| Crystal | Symmetry | System | Functional | Remark | Log10 of the vacancies per host atom needed to trap half of the O (100 °C) | Log10 of the vacancies per host atom needed to trap half of the O (400 °C) | Log10 of the vacancies per host atom needed to trap half of the O (800 °C) |
|---|---|---|---|---|---|---|---|
| scandium trialuminide | Pm3̄m | one O atom captured by the Al monovacancy | RPBE on rescaled r²SCAN geometries | not checked against measurements | -5.1 | -3.1 | -2.2 |
| tantalum nitride | P6̄2m | one O atom captured by the Ta monovacancy, most stable of the nonequivalent Ta vacancy sites | r²SCAN+rVV10 on rescaled r²SCAN geometries | not checked against measurements | -4.1 | -2.7 | -2.0 |